Calculated properties

At the DFT-r2SCAN level, Hf₂TiOs₂Pd₂ (No. 139) shows a volume of 16.2 Å³ per atom.
At the r²SCAN+rVV10 level, Na₃Ta₃W₈N₁₆ (No. 166) shows a volume of 11.1 Å³ per atom.